compound & space group & case & functional & remark & result \\
\hline
tetragonal intermetallic Ta₂Mo₃ & #139 & rhenium dopant on a molybdenum site (14-fold site), 1 in 15 & optB86b-vdW & - & density of states within about 0.4 eV of the Fermi level 0.518 states/eV per atom \\
tetragonal intermetallic La₂Pd₂Bi & #127 & neutral palladium vacancy, 30-atom cell & DFT (LDA) & - & density of states within about 0.4 eV of the Fermi level 0.650 states/eV per atom \\
Sc2FeAu & P4/mmm & neutral Au-on-Fe antisite, 32-atom cell & DFT-HSE06 & - & density of states within about 0.4 eV of the Fermi level 0.387 states/eV per atom \\
tetragonal intermetallic CrPt₂Au & #123 & copper dopant on a platinum site, 1 in 16 & BEEF-vdW & - & density of states within about 0.4 eV of the Fermi level 0.796 states/eV per atom; spin polarisation near the Fermi level 72.59 %; net spin moment of the cell 26.42 μB; largest spin moment on one atom 3.158 μB \\
tetragonal intermetallic Ti₃TaCo₈ & #115 & hafnium dopant on a titanium site (next to 12 Co, 2 Ta and 2 Ti), 1 in 6 & DFT-PBEsol & - & density of states within about 0.4 eV of the Fermi level 1.380 states/eV per atom; spin polarisation near the Fermi level -5.35 %; largest spin moment on one atom 0.167 μB \\
Sr3InO & Pmma & neutral O vacancy, 30-atom cell & DFT-HSE06 & - & density of states within about 0.4 eV of the Fermi level 0.495 states/eV per atom \\
rhombohedral Sc₈Si₃Te₄Se & #166 & - & GAM & - & density of states within about 0.4 eV of the Fermi level 0.354 states/eV per atom \\
monoclinic intermetallic Ca₅Al₄ & #12 & - & DFT (LDA) & - & density of states within about 0.4 eV of the Fermi level 0.758 states/eV per atom \\
tetragonal intermetallic V₂CoGa & #123 & neutral antisite cobalt on the gallium sublattice, 32-atom cell & DFT-PBEsol & - & density of states within about 0.4 eV of the Fermi level 1.072 states/eV per atom \\
tetragonal MgCdRh₈Zn₄Ge₂ & #139 & - & DFT (LDA) & - & density of states within about 0.4 eV of the Fermi level 0.360 states/eV per atom \\
NiAs-type PtSn & - & iridium dopant on a platinum site, 1 in 16 & vdW-DF-cx & doubtful & density of states within about 0.4 eV of the Fermi level 0.350 states/eV per atom \\
monoclinic intermetallic Ca₂RuIrSn₄ & #6 & - & DFT-r2SCAN & - & density of states within about 0.4 eV of the Fermi level 0.442 states/eV per atom \\
BaAuZn2Ga & I4mm & neutral Ga interstitial, 25-atom cell & DFT-PBEsol & - & density of states within about 0.4 eV of the Fermi level 0.434 states/eV per atom \\
Zr2ZnGa3 & R-3m & Y substituting for Zr, 1 in 8 & DFT-r2SCAN & - & density of states within about 0.4 eV of the Fermi level 0.446 states/eV per atom \\
tetragonal intermetallic Co₃CuAl₄ & #123 & cadmium dopant on an aluminum site (13-fold site), 1 in 16 & DFT-PBEsol & - & density of states within about 0.4 eV of the Fermi level 0.412 states/eV per atom \\
rhombohedral intermetallic Ca₂Rh₃Pt & #166 & silver dopant on a rhodium site, 1 in 12 & DFT-r2SCAN & - & density of states within about 0.4 eV of the Fermi level 0.635 states/eV per atom \\
A15 V₃Ge & #223 & rhenium dopant on a germanium site, 1 in 8 & r2SCAN+SOC & - & density of states within about 0.4 eV of the Fermi level 1.059 states/eV per atom \\
Cr₂GaC MAX phase & - & copper dopant on a gallium site, 1 in 8 & DFT-PBEsol & - & density of states within about 0.4 eV of the Fermi level 0.846 states/eV per atom \\
monoclinic intermetallic CaLa₂Ni₄Ga₂ & #12 & manganese dopant on a nickel site (4-fold site), 1 in 12 & SOGGA & - & density of states within about 0.4 eV of the Fermi level 0.704 states/eV per atom; spin polarisation near the Fermi level -5.23 %; net spin moment of the cell 3.221 μB; largest spin moment on one atom 3.163 μB \\
HfWC & P31m & Nb substituting for W, 16.7% Nb & DFT-PBEsol & - & density of states within about 0.4 eV of the Fermi level 0.515 states/eV per atom \\
orthorhombic intermetallic Ni₅Al & #65 & - & DFT-r2SCAN & - & density of states within about 0.4 eV of the Fermi level 0.855 states/eV per atom; spin polarisation near the Fermi level -52.91 %; largest spin moment on one atom 0.496 μB \\
Rb2NbCl6 & Fm-3m & Sb substituting for Nb, 1 in 4 & DFT-PBEsol & doubtful: the average over energy may be far from the value at the Fermi level itself, and can even change the other way & density of states within about 0.4 eV of the Fermi level 0.614 states/eV per atom \\
monoclinic NiNb₂S₄Te₂ & #12 & - & rVV10 & - & density of states within about 0.4 eV of the Fermi level 0.291 states/eV per atom \\
tetragonal intermetallic SrMg₄Y₃ & #123 & cadmium dopant on a magnesium site, 1 in 16 & DFT-HSE06 & - & density of states within about 0.4 eV of the Fermi level 0.770 states/eV per atom \\